Calculated properties

| Formula | Space group | System | Functional | Remark | Result |
|---|---|---|---|---|---|
| SnGeVO6 | P42nm | - | r2SCAN+U | - | hull distance 24 meV/atom; density 6.02 g/cm³; formation enthalpy with spin-orbit coupling -2.092 eV per atom |
| Co3TeO8 | P63mc | - | r2SCAN+U | - | rms vibrational amplitude of cobalt along a single axis at T = 0 K 0.033 Å; rms vibrational amplitude of tellurium along a single axis at T = 0 K 0.027 Å; rms vibrational amplitude of oxygen along a single axis at T = 0 K 0.049 Å |
| LiI | P63mc | - | r2SCAN and r2SCAN+rVV10 | - | max. EO coefficient rij 1.29 pm/V; largest product of the cubed refractive index and the Pockels coefficient 7.01 pm/V; maximum n³r/ε with ε along the applied field 1.43 pm/V |
| NiTeO4 | No. 14 | - | r2SCAN+U and HSE06 | - | frequency of the strongest IR mode 645 cm⁻¹; integrated molar absorption coefficient of the strongest IR band 629 km/mol; summed IR intensity ΣI_IR 4020 km/mol; highest polar LO phonon frequency 786 cm⁻¹ |
| rhombohedral AgBiSe2 | R-3m | holes | r2SCAN with spin–orbit coupling | The undoped crystal's own electrons and holes change the coefficient by 10 μV/K or more up to 10¹⁸ per cm³ at 300 K, up to 10¹⁹ at 600 K and up to 10²⁰ at 900 K, and the second set's often at heavier doping and lower temperature too. Those values hang on the gap, and on giving electrons and holes the same relaxation time. r2SCAN usually makes a gap too narrow. HSE06 gives these bands a gap of 0.38 eV | peak relaxation-time-normalized power factor at room temperature 49 ×10¹⁰ W/(m K² s); peak relaxation-time-normalized power factor at 600 K 130 ×10¹⁰ W/(m K² s); peak relaxation-time-normalized power factor at 900 K 190 ×10¹⁰ W/(m K² s) |
| Ba2Y2O5 | No. 12 | - | r2SCAN | - | Fröhlich coupling constant α for electrons 2.55; electron polaron binding energy Ep 157 meV; polaron mass for electrons 1.2 m₀; αh 4.20; stabilisation energy of the hole polaron 265 meV; average LO phonon energy 59 meV |
| Ba2NdSbO6 | No. 225 | - | HSE06 | - | high-frequency dielectric constant ε∞ 3.83; index of refraction (n) 1.96; optical anisotropy Δn 0.000; reflectance R (hν < Eg) 0.105; electronic dipole polarizability 18.4 Å³ per formula unit |
| AgCNH2S2 | I-42d | - | r2SCAN | signs depend on the cell's orientation | EO coefficient r41 5.01 pm/V; EO coefficient r63 4.45 pm/V |